Simulation summary

When a substitutional Ti impurity at the Mo site (Ti_Mo) (site 3 of 4) in Nb3Mo13 (space group Pm-3m, no. 221) (1 of 26 replaced) is calculated with vdW-DF2, the DOS within ~0.4 eV of EF is 0.583 states/eV per atom. We ran r²SCAN on Ti2TaAl9 (space group Fmmm) and found that its cell parameter a is 5.407 Å, its cell parameter along the b axis is 8.555 Å and its c is 16.22 Å. We ran N12 on Ir substituting for Pd (6-fold site) in Pd2TlSe3 (space group P-3m1) (1 in 12) and found that its substitution energy is 0.4 eV. We ran HSE06 on the (010) facet of Pb4SnSTe4 (space group Cm, no. 8) (6.9 Å thin film) and found that its electron affinity (EA) is 3.9 eV. When Zr substituting for Ta in TaWN (space group P4/nmm) (1 in 8) is calculated with WC, the DOS within ~0.4 eV of EF is 0.269 states/eV per atom. We ran rVV10 on an isolated sheet of Ga3TeSeS (space group Cm, no. 8) (2 layers thick) (remark: doubtful) and found that its ionization potential (IP) is 5.1 eV. When the (11-20) facet of La2Ag2SiSn (space group P3m1, no. 156) (7.0 Å thin film) is calculated with SG4 (remark: doubtful: it includes the strain energy of another functional's geometry), the γ_surf is 1.2 J m-2. We ran PBEsol on a neutral Pt vacancy in Hf2V3Pt (space group R-3m) (24-atom cell) and found that its DOS within ~0.4 eV of EF is 1.073 states/eV per atom. We ran HSE06 on a neutral O-site vacancy (V_O) (1-fold site) in PbTiO3 (space group P2_1/m, no. 11) (30-atom supercell) and found that its computed largest gap near EF is 2.170 eV and its computed HOMO-LUMO energy gap ΔEHL is 1.517 eV. When the (001) facet of WAg (space group Cmme, no. 67) (9.3 Å thin film) is calculated with HSEsol (remark: doubtful: it includes the strain energy of another functional's geometry), the γ_surf is 1.2 J m-2. When a substitutional Ni impurity at the Al site (Ni_Al) (site 1 of 2) in D022 NbAl3 (1 of 27 replaced) is calculated with HSE06, the substitution energy is 1.5 eV. When the (11-20) facet of La2Pt2SbP (space group P3m1, no. 156) (8.8 Å thin film) is calculated with PBEsol, the electron affinity (EA) is 3.7 eV. We ran PBEsol on the (11-20) facet of InCuGa2O4 (space group P-6m2, no. 187) (6.0 Å thin film) (remark: doubtful: the cells may differ in a second way, such as a distortion that only some of them made, so their differences needn't come from the stated change) and found that its computed band gap Eg is 0.1 eV. We ran HSE06 on the (100) surface of SrNiGe3 (space group I4mm) (8.7 Å film) and found that its computed band gap Eg is 0.0 eV. We ran evGW@r2SCAN on MgV2O6 (space group C2/m, no. 12) and found that its computed band gap Eg is 6.0 eV. When the (11-20) facet of ScZnIn (space group P6_3mc, no. 186) (4.5 Å thin film) is calculated with r²SCAN, the DOS within ~0.2 eV of EF is 0.647 states/eV per atom. When a neutral Au-site vacancy (V_Au) in KAuSe2 (space group P4/mbm, no. 127) (32-atom supercell) is calculated with r²SCAN, the average outward displacement of the defect's nearest neighbors is -0.491 Å and the largest host-atom relaxation distance is 0.525 Å. When Bi substituting for Sb (site 4 of 4) in Ga3Al5As4Sb4 (space group R3m) (1 in 12) is calculated with HSE06, the computed largest gap near EF is 0.570 eV and the computed HOMO-LUMO energy gap ΔEHL is 0.570 eV. When the (110) facet of YPdNiIn (space group F-43m, no. 216) (4.6 Å thin film) is calculated with r2SCAN+rVV10, the γ_surf is 1.2 J m-2. When a (110) slab of La3AuZn2 (t ≈ 8 Å, outermost Au atoms replaced with Hg) is calculated with HSE12s+SOC, the E_vac − EF is 3.3 eV. When the (010) facet of Cd2HgSSe2 (space group Cmc2_1, no. 36) (7.4 Å thin film) is calculated with r²SCAN, the γ_surf is 0.3 J m-2. We ran r²SCAN on the (10-10) surface of Y3RhIn2Al3 (space group P-62m) (12.3 Å film) and found that its DOS within ~0.2 eV of EF is 0.718 states/eV per atom. We ran LDA on the (001) facet of TiW2 (space group I4/mmm, no. 139) (9.5 Å thin film) and found that its computed band gap Eg is 0.0 eV. We ran HSE06 on a neutral Ge-site vacancy (V_Ge) in Ca3Au4Ge2 (space group C2/m, no. 12) (36-atom host supercell, chemical potentials taken from the elemental phases) (remark: doubtful: it includes the strain energy of another functional's geometry) and found that its E_form is 1.1 eV.